DFT results

compound	space group	system	method	remark	substitution energy [eV]
tetragonal BaCuO2	P4/mmm, No. 123	F_{O} defect, 1 in 16	HSE	doubtful	-2.39
tetragonal V5Se4	I4/m, No. 87	Sb_{V} defect (12-fold site), 1 in 15	r²SCAN+SOC	doubtful: it includes the strain energy of another functional's geometry	3.34